Calculated properties

a single Cu adatom on one layer of pseudomorphic Ni on Co(0001); r²SCAN+rVV10 (remark: this method missed its lab check on metal adatoms; the added element's arrangement is assumed); E_ads (vs. isolated atom, negative = bound) -3.245 eV
single Cu atom adsorbed on the Ru(0001) surface at a biaxial tensile strain of 1.5%; PBEsol (remark: the same calculation in r2SCAN+rVV10 missed its lab check on metal adatoms); E_ads (vs. isolated atom, negative = bound) -3.651 eV
a single Cu adatom on Cu(111) with Ag in a quarter of its top layer; r²SCAN+rVV10 (remark: this method missed its lab check on metal adatoms; the added element's arrangement is assumed); E_ads (vs. isolated atom, negative = bound) -3.348 eV
Cu monomer on Mo(110) with a quarter of the first-layer atoms replaced by In; PBEsol (remark: the same calculation in r2SCAN+rVV10 missed its lab check on metal adatoms; the added element's arrangement is assumed); E_ads (vs. isolated atom, negative = bound) -3.718 eV
Ru monomer on W(110) with a quarter of the first-layer atoms replaced by Si; RPBE (remark: the same calculation in r2SCAN+rVV10 missed its lab check on metal adatoms; the added element's arrangement is assumed); E_ads (vs. isolated atom, negative = bound) -5.891 eV
isolated Cu_ad on θ-TaN(0001) (clean, Ta termination); rev-vdW-DF2 (remark: the same calculation in r2SCAN+rVV10 missed its lab check on metal adatoms); E_ads (vs. isolated atom, negative = bound) -3.752 eV
a single Ru adatom on Ta(110) with Cu in a quarter of its top layer; RPBE (remark: the same calculation in r2SCAN+rVV10 missed its lab check on metal adatoms; the added element's arrangement is assumed); E_ads (vs. isolated atom, negative = bound) -6.007 eV
a single Ru adatom on Rh(111) under 3% of biaxial tension; r²SCAN+rVV10 (remark: this method missed its lab check on metal adatoms; functionals disagree on its spin; the slab's magnetism may be an artefact); E_ads (vs. isolated atom, negative = bound) -4.743 eV
individual F atom on the (111) surface of Pd; PBEsol (remark: not checked against measurements); E_ads (vs. isolated atom, negative = bound) -3.548 eV
lone C ad-atom directly on TaC(100), with no layer in between; RPBE (remark: not checked against measurements); E_ads (vs. isolated atom, negative = bound) -6.089 eV
single Cu adatom on monolayer MoS2 under 1.5% of biaxial tension; r²SCAN+rVV10 (remark: this method missed its lab check on metal adatoms); E_ads (vs. isolated atom, negative = bound) -1.871 eV
lone Ir ad-atom directly on InP(110), with no layer in between; r²SCAN+rVV10 (remark: this method missed its lab check on metal adatoms; the adatom is metastable, as it's lower once it enters or rearranges the surface; it lies within the top layers, so is no ordinary adatom); E_ads (vs. isolated atom, negative = bound) -5.162 eV
a single Pt adatom on two layers of pseudomorphic Pt on Ir(111); PBEsol (remark: the same calculation in r2SCAN+rVV10 missed its lab check on metal adatoms; the added element's arrangement is assumed); E_ads (vs. isolated atom, negative = bound) -4.706 eV